1. amorphous Si3N4 with 4.3 NH2 and 4.3 NH per nm², reaction N-H* + Hf(MeCp)2Me2 → N-Hf(MeCp)2Me* + CH4 (Hf(MeCp)2Me2 = dimethylbis(methylcyclopentadienyl)hafnium) at a full inhibitor layer of acetylacetone (enol) (bound by Hacac + NH2* → C5H7O2* + NH3; 3.4 per nm²), 1.16 nm² cell, gas at 10 Pa: transition-state theory on optB88-vdW//r²SCAN+rVV10 (remark: not checked against measurements; from a constrained structure, not a true saddle; its edge-sharing tetrahedra may be unusually reactive; one patch of a glass that a learned potential made; the slab has a lower form; with estimated vibrations) log10 of the surface reaction rate constant relative to the adsorbed state, k in s⁻¹, T = 250 °C -70.5
2. bare Mo(110), reaction Mo(C6H6)2 → C12H11Mo* + H* (by C-H scission) at a full inhibitor layer of acetylacetone (enol) (bound by Hacac → C5H7O2* + ½ H2; 3.3 per nm²), 1.54 nm² cell, gas at 10 Pa: transition-state theory on optB88-vdW//r²SCAN+rVV10 (remark: not checked against measurements; a spectator ligand has slipped on or left its metal; with estimated vibrations) log10 of the surface reaction rate constant relative to the adsorbed state, k in s⁻¹, T = 250 °C -16.3
3. methylated a-SiO2 representing SiOCH, with surface densities of 2.8 nm⁻² for Si-CH3 and 1.4 nm⁻² for OH, reaction Hacac → acac* + H* (by O-H scission, opening one of the surface's Si-O bonds; Hacac = acetylacetone (enol)), cell footprint 1.45 nm², gas pressure set to 10 Pa: transition-state theory on HSE06-D3(BJ)//r²SCAN+rVV10 (remark: r2SCAN+rVV10 missed its lab check on sticking probabilities; a lower path may exist; one patch of a glass that a learned potential made; the slab may have a lower form; with estimated vibrations) log10 of the surface reaction rate constant relative to the adsorbed state, k in s⁻¹, T = 250 °C -4.7
4. amorphous MoO3 with an OH density of 4.1 nm⁻², as a model of native Mo oxide, reaction O-[C6H11]* + MoO2Cl2 → O-MoO2Cl* + [C6H11]Cl at a full inhibitor layer of 3-hexyne (bound by hexyne + H* → C6H11*; 2.7 per nm²), less one molecule per cell,, cell footprint 1.46 nm², gas pressure set to 10 Pa: transition-state theory on rev-vdW-DF2//r²SCAN+rVV10 (remark: not checked against measurements; an unconfirmed saddle; one patch of a glass that a learned potential made; with estimated vibrations) log10 of the surface reaction rate constant relative to the adsorbed state, k in s⁻¹, T = 400 °C -2.6
5. amorphous Al2O3 with 7.2×10¹⁴ OH/cm², reaction Si2H6 → SiH2(SiH3)* + H*, cell footprint 1.11 nm², gas pressure set to 10 Pa: transition-state theory on rev-vdW-DF2//r²SCAN+rVV10 (remark: this method missed its lab check on sticking probabilities; a lower path may exist; includes a surface proton's move; one patch of a glass that a learned potential made; the saddle may be that of another motion; the slab has a lower form; with estimated vibrations) log10 of the surface reaction rate constant relative to the adsorbed state, k in s⁻¹, T = 250 °C -1.1
6. amorphous Ta2O5 with 4.7×10¹⁴ OH/cm², reaction [C2H3O2]* + Ru(tmm)(CO)3 → [C2H3O2]Ru(tmm)(CO)2* + CO (Ru(tmm)(CO)3 = tricarbonyl(trimethylenemethane)ruthenium) at a full inhibitor layer of acetic acid (bound by AcOH + OH* → C2H3O2* + H2O; 3.9 per nm²), cell footprint 1.27 nm², gas pressure set to 10 Pa: transition-state theory on optB88-vdW//r²SCAN+rVV10 (remark: not checked against measurements; from a constrained structure, not a true saddle; one patch of a glass that a learned potential made; the slab has a lower form; with estimated vibrations) log10 of the surface reaction rate constant relative to the adsorbed state, k in s⁻¹, T = 250 °C -4.7
7. amorphous TiO2 with 4.1×10¹⁴ OH/cm², reaction O-[C3H9Si]* + MoO2Cl2 → O-MoOCl2(O[C3H9Si])* at a full inhibitor layer of (dimethylamino)trimethylsilane (bound by SiMe3(NMe2) + H* → SiC3H9* + C2H7N; 3.4 per nm²), less one molecule per cell,, cell footprint 1.46 nm², gas pressure set to 10 Pa: transition-state theory on ωB97M-V//r²SCAN+rVV10 (remark: not checked against measurements; one patch of a glass that a learned potential made; with estimated vibrations) log10 of the surface reaction rate constant relative to the adsorbed state, k in s⁻¹, T = 400 °C -0.9
8. amorphous WO3 with an OH density of 4.1 nm⁻², as a model of native W oxide, reaction [C2H5O]* + MoO2Cl2 → Cl* + [C2H5O]MoO2Cl at a full inhibitor layer of ethanol (bound by EtOH + OH* → C2H5O* + H2O; 3.4 per nm²), cell footprint 1.46 nm², gas pressure set to 10 Pa: transition-state theory on HSE06-D3(BJ)//r²SCAN+rVV10 (remark: not checked against measurements; from a constrained structure, not a true saddle; one patch of a glass that a learned potential made; the products lie above the transition state; with estimated vibrations) log10 of the surface reaction rate constant relative to the adsorbed state, k in s⁻¹, T = 400 °C -0.2
9. dimerized Si(100)-(2×1) surface saturated with one H atom per dimer atom, reaction Si-H* + SiH2I2 → Si-SiH2I* + HI, cell footprint 1.18 nm², gas pressure set to 10 Pa: transition-state theory on rev-vdW-DF2//r²SCAN+rVV10 (remark: this method missed its lab check on sticking probabilities; an upper limit; other bonds change too; the saddle may be that of another motion; with estimated vibrations) log10 of the surface reaction rate constant relative to the adsorbed state, k in s⁻¹, T = 250 °C -1.0
10. wurtzite CoO(0001) with 5.7 bridging OH per nm² (a model of cobalt's native oxide), reaction O-H* + Ru(EtCp)2 → O-Ru(EtCp)* + EtCpH (Ru(EtCp)2 = bis(ethylcyclopentadienyl)ruthenium) at a full inhibitor layer of acetylacetone (enol) (bound by Hacac + OH* → C5H7O2* + H2O; 2.8 per nm²), less one molecule per cell,, 1.40 nm² cell, gas at 10 Pa: transition-state theory on optB88-vdW//r²SCAN+rVV10 (remark: not checked against measurements; an unconfirmed saddle; other bonds change too; this method nearly closes the oxide's gap; with estimated vibrations) log10 of the surface reaction rate constant relative to the adsorbed state, k in s⁻¹, T = 250 °C -10.6
11. clean ruthenium (0001) surface, reaction [C6H5N]H* + Ru(EtCp)(dmpd) → [C6H5N]Ru(EtCp)* + Hdmpd (Ru(EtCp)(dmpd) = (2,4-dimethylpentadienyl)(ethylcyclopentadienyl)ruthenium) at a full inhibitor layer of aniline (bound by aniline → C6H6N* + ½ H2; 1.9 per nm²), cell footprint 1.57 nm², gas pressure set to 10 Pa: transition-state theory on optB88-vdW//r²SCAN+rVV10 (remark: not checked against measurements; with estimated vibrations) log10 of the surface reaction rate constant relative to the adsorbed state, k in s⁻¹, T = 250 °C -3.5
12. amorphous HfO2 with 6.7×10¹⁴ OH/cm², reaction GeH4 → GeH3* + H*, cell footprint 1.19 nm², gas pressure set to 10 Pa: transition-state theory on HSE06-D3(BJ)//r²SCAN+rVV10 (remark: r2SCAN+rVV10 missed its lab check on sticking probabilities; one patch of a glass that a learned potential made; with estimated vibrations) log10 of the surface reaction rate constant relative to the adsorbed state, k in s⁻¹, T = 250 °C -2.6
13. clean copper (111) surface, reaction Ru(EtCp)(dmpd) → Ru(dmpd)* + EtCp* (Ru(EtCp)(dmpd) = (2,4-dimethylpentadienyl)(ethylcyclopentadienyl)ruthenium), cell footprint 0.88 nm², gas pressure set to 10 Pa: transition-state theory on rev-vdW-DF2//r²SCAN+rVV10 (remark: this method missed its lab check on sticking probabilities; crowded by its periodic images; the saddle covers only part of the step; with estimated vibrations) log10 of the surface reaction rate constant relative to the adsorbed state, k in s⁻¹, T = 250 °C -0.9
14. OH-covered Cu2O(100) (5.6 bridging OH per nm²), a model for native Cu oxide, reaction Hf(MeCp)2Me(OMe) → Hf(MeCp)2(OMe)* + Me* (Hf(MeCp)2Me(OMe) = methoxo(methyl)bis(methylcyclopentadienyl)hafnium), cell footprint 1.43 nm², gas pressure set to 10 Pa: transition-state theory on rev-vdW-DF2//r²SCAN+rVV10 (remark: this method missed its lab check on sticking probabilities; with estimated vibrations) log10 of the surface reaction rate constant relative to the adsorbed state, k in s⁻¹, T = 250 °C -0.2
15. Ge(100)-(2×1), with one H on each dimer atom, reaction Ge-H* + Ge2H6 → Ge-GeH3* + GeH4, 1.28 nm² cell, gas at 10 Pa: transition-state theory on HSE06-D3(BJ)//r²SCAN+rVV10 (remark: r2SCAN+rVV10 missed its lab check on sticking probabilities; a lower path may exist; with estimated vibrations) log10 of the surface reaction rate constant relative to the adsorbed state, k in s⁻¹, T = 250 °C -8.8
16. hydroxylated monoclinic ZrO2 (-111) surface with a bridging OH density of 4.5 nm⁻², reaction Ru(tmm)(CO)3 → Ru(tmm)(CO)2* + CO (Ru(tmm)(CO)3 = tricarbonyl(trimethylenemethane)ruthenium) at a full inhibitor layer of butylphosphonic acid (bound by BuPO3H2 + OH* → PC4H10O3* + H2O; 4.5 per nm²), less one molecule per cell,, cell footprint 1.33 nm², gas pressure set to 10 Pa: transition-state theory on optB88-vdW//r²SCAN+rVV10 (remark: not checked against measurements; a surface atom is drawn up, over an unknown barrier; from a constrained structure, not a true saddle; the reference layer relaxed to a lower form; with estimated vibrations) log10 of the surface reaction rate constant relative to the adsorbed state, k in s⁻¹, T = 250 °C -47.1